Computed values

Crystal & Theory & Remark & Result \\
\hline
cubic CaS (100) on top of tetragonal Sr₂ZnN₂ (001) & r2SCAN+rVV10 & - & work of separation 1.27 J/m²; shortest distance across 2.66 Å; interface dipole 2.66 eV \\
PbFCl-type NdOCl (001) on top of tetragonal PrOCl (001) & r2SCAN+rVV10 & - & work of separation 0.847 J/m²; shortest distance across 3.08 Å; interface dipole 0.00159 eV \\
trigonal MgCl₂ (0001) on top of zinc-blende BeTe (110) & r2SCAN+rVV10 & - & work of separation 0.145 J/m²; shortest distance across 3.62 Å; interface dipole -0.0108 eV \\
Fm-3m Ir(111) on P21/c MoO2(010) & r2SCAN+rVV10 & - & work of separation 2.46 J/m²; shortest distance across 2.00 Å; contact potential -0.573 eV \\
tetragonal ZnF₂ (100) on top of rutile CoF₂ (100) & r2SCAN+rVV10 & - & work of separation 1.77 J/m²; shortest distance across 2.00 Å; interface dipole 0.0757 eV \\
Pm-3m BaNbO3(110) on Pm-3n Mo3Ge(110) & r2SCAN+rVV10 & - & work of separation 2.31 J/m²; shortest distance across 1.93 Å; contact potential -0.774 eV \\
cubic ScPt (110) on top of fluorite-type HgF₂ (110) & r2SCAN+rVV10 & this method failed a lab check: work of separation & work of separation 4.98 J/m² \\
cubic Ar (110) on top of TiO₂ (101) [I4₁/amd] & r2SCAN+rVV10 & - & work of separation 0.175 J/m²; shortest distance across 3.18 Å; interface dipole -0.324 eV \\
P-4m2 InGaAs2(001) [zincblende (100)] on Pnma LaAsTe(001) & r2SCAN+rVV10 & - & work of separation 1.06 J/m²; shortest distance across 2.84 Å; interface dipole 0.567 eV \\
TiO₂ (101) [I4₁/amd] on top of tetragonal K₂HgO₂ (110) & r2SCAN+rVV10 & - & work of separation 1.04 J/m²; shortest distance across 2.13 Å; interface dipole 3.04 eV \\
orthorhombic SrSnO₃ (010) on top of ilmenite-type CaSnO₃ (01-12) & r2SCAN+rVV10 & - & work of separation 2.77 J/m²; shortest distance across 2.03 Å; interface dipole 0.626 eV \\
tetragonal Zr₂Si (101) on top of hexagonal AlN (11-20), coincidence cell 2 & r2SCAN+rVV10 & this method failed a lab check: work of separation & work of separation 2.47 J/m² \\
orthorhombic SrHfO₃ (001) on top of tetragonal AlInP₂ (100) [zincblende (110)] & r2SCAN+rVV10 & - & work of separation 1.90 J/m²; shortest distance across 1.78 Å; interface dipole -1.78 eV \\
trigonal MgCl₂ (0001) on top of orthorhombic CuSbS₂ (001), coincidence cell 2 & r2SCAN+rVV10 & - & work of separation 0.189 J/m²; shortest distance across 3.28 Å; interface dipole -0.0112 eV \\
R-3m Y2C(0001) on P63/mmc CuS(0001) & r2SCAN+rVV10 & - & work of separation 5.19 J/m²; shortest distance across 2.74 Å; contact potential 0.0935 eV \\
4H SiC(11-20) on R-3m B6O(01-12) & r2SCAN+rVV10 & - & work of separation 4.11 J/m²; shortest distance across 1.59 Å; interface dipole 0.267 eV \\